Q: What does PET-OMat-S+D3(BJ) (machine-learned potential) give for a freestanding sheet of BiCaS2F (P4/nmm, no. 129) (2 monolayers)?
A: The energy of cleavage is 0.7 J/m^2.

Task: estimate the PET-MAD-S 1.6+D3(BJ) (machine-learned potential) result for a freestanding sheet of berndtite (tin disulfide) (P-3m1, no. 164) (5 monolayers).
Answer: energy of cleavage 0.3 J/m^2